Simulation summary

La-Pb compound LaPb₃ in Pm3̄m, pressure: 8 GPa; PBEsol; bulk modulus 91 GPa